1. aqueous cleavage of the Ti-O bond of Ti(OSiH3)2(OH)-OSiH3 (a cluster model of a silicate of Ti) by water, hydrolysis in pure H₂O, 3 explicit waters in addition to the reactants: ωB97M-V/SMD//B3LYP-D4 (remark: this method missed its lab check; the metal has fewer neighbors than in many solids, so may react far more easily than its film; the metal may hold too few waters; ωB97M-V's barriers on metals are below measured ones; forms with a further bridge, which can be much lower, were left out) gas-phase electronic contribution to ΔG‡ at 25 °C -13.6 kJ mol⁻¹, continuum solvation correction ΔΔG_solv to the free-energy barrier at 25 °C -3.2 kJ mol⁻¹, vibrational zero-point term in the activation Gibbs energy at T = 25 °C 10.5 kJ mol⁻¹, thermal enthalpy part of the Gibbs energy barrier at 25 °C -4.9 kJ mol⁻¹, entropic contribution (−TΔS‡) to the Gibbs free energy of activation at 25 °C 61.4 kJ mol⁻¹
2. Al(CH3)2Cl* → Al(CH3)2* + Cl* on Rh-precovered Al/Rh-terminated RhAl(110) (15.8 Rh/nm²), simulation cell of 1.01 nm² in the surface plane: harmonic transition-state theory on RPBE//rev-vdW-DF2 (remark: an adsorbed state may be short-lived; it may split as it lands; may be too fast, as any rise to the separated fragments isn't counted) 200 °C forward rate constant, log10(k/s⁻¹) 10.6, 300 °C forward rate constant, log10(k/s⁻¹) 10.8, 400 °C forward rate constant, log10(k/s⁻¹) 11.1